DFT results

glassy In$_2$O$_3$, In atom (bonded to 5 O; 2.69 Å from the defect) at interstitial H (charge +1; as a hydroxyl; nearest metals In at 2.5 Å, In at 2.5 Å, In at 2.7 Å, In at 2.8 Å and In at 2.9 Å) | r2SCAN meta-GGA (remark: such values missed their lab check, which had only other elements; a learned potential made the glass; the sign means little, as η is near 1) | quadrupole coupling C_Q of ¹¹⁵In: 128 MHz | field-gradient asymmetry η: 0.93
pair of neutral He and Cd atoms in vacuum, for the lowest state found, signed by the polarity of the cadmium end | scalar-relativistic r²SCAN | dipole moment (0.07 Å apart): -0.09 D | dipole moment (0.1 Å apart): -0.05 D | dipole moment (0.125 Å apart): -0.05 D | dipole moment (0.15 Å apart): -0.06 D | dipole moment (0.2 Å apart): -0.05 D | dipole moment (0.25 Å apart): 0.00 D
amorphous InGaZnO4 of low density (4.75 g/cm³), Zn atom (neighbours O at 1.89, 2.02 and 2.11 Å; H at 1.75 Å; nearest metal Ga at 2.82 Å; 1.71 Å from the defect) at an O vacancy holding one H (charge 0; as H on metal; the missing O was bonded to 1 In, 1 Ga and 1 Zn; nearest metals Zn at 1.7 Å, Ga at 1.9 Å, In at 2.8 Å, Ga at 3.2 Å and Zn at 3.7 Å) | HSE06 on r²SCAN geometries (remark: a learned potential made the glass; it may ionize in a larger cell; this form is never the stable one in HSE06) | net s spin on the atom (in its PAW sphere): 0.016 electrons | net p spin on the atom (in its PAW sphere): 0.015 electrons | net d spin on the atom (in its PAW sphere): 0.004 electrons
Ge–H bond cleavage in the germanium cluster model GeH(GeH$_3$)$_2$-H by OH⁻ in aqueous solution, direct reaction in 1 M etchant without forming an adduct, 4 extra explicit solvent waters | r²SCAN-D4/SMD//B3LYP-D4 (remark: this method missed its lab check; the change with temperature is unreliable; ωB97M-V's barriers for Ge and SiGe are far above those from measured etch rates) | log10 of the Eyring rate per bond in s⁻¹ (80 °C, 1 mol/L of etchant): -6.3
2D SnTe (monolayer, SnS prototype), relaxed from an initially polar configuration at a biaxial strain of +2% | GGA-PBEsol (remark: not checked against measurements) | computed band gap: 0.71 eV
clean (10$\bar{1}$0) surface of AlN, surface N atom (bonded to 3 Al, and to B of the adsorbate; level with the adsorbate-free surface's top heavy atom) beside reacted BCl3 (split into BCl2 (on Al and N) and Cl (on Al)), surface coverage 1.08 nm⁻² | PBEsol ΔSCF on r²SCAN+rVV10 geometries (remark: its lab check passed, but had no case like this; other products may be lower) | core-level N 1s binding energy (from the vacuum level of the adsorbate-free surface, calibrated to one measured line): 403.03 eV | core-level N 1s binding-energy shift (relative to the substrate's own line): 1.68 eV
Mg-doped Σ9 (114)[1$\bar{1}$0] symmetric tilt grain boundary in bcc Mo, substitutional at a Mo site 2.6 Å from the GB plane, one solute per 0.84 nm² | r2SCAN meta-GGA (remark: this method missed its lab check) | segregation energy from a substitutional site in bulk Mo (negative if bound): -0.02 eV
sapphire (Al$_2$O$_3$), H in an interstitial position neighboring a N-on-O substitution, ground-state configuration in each charge state | DD-r²SCAN (remark: the pair may not be bound; not checked against measurements) | transition level above valence band (0/-2): 8.11 eV | pressure coefficient of the transition level's height above the valence band (0/-2): 18 meV/GPa | pressure coefficient of the transition level's depth below the conduction band (0/-2): 33 meV/GPa